DFT results

| Formula | Symmetry | Case | Method | Result |
|---|---|---|---|---|
| BaSbSr | I4/mmm, No. 139 | - | r²SCAN | net moment 0.00 μB/atom |
| face-centered cubic Ni | - | nonmagnetic calculation | r²SCAN | energy of formation 0.12 eV/atom |
| B2 BeTi | - | - | r2SCAN+rVV10 | net moment 0.00 μB/atom |
| Al$_6$LaTh | P$\bar{6}$m2, No. 187 | - | r²SCAN | volume 21.7 Å³/atom |